Simulation summary

Q: What does DFT-LDA give for NbO8TaY2 [C2] (remark: doubtful: it includes the strain energy of another functional's geometry)?
A: The ΔE_mix vs. C2/c YNbO4 and C2/c YTaO4 is -0.102 meV/atom.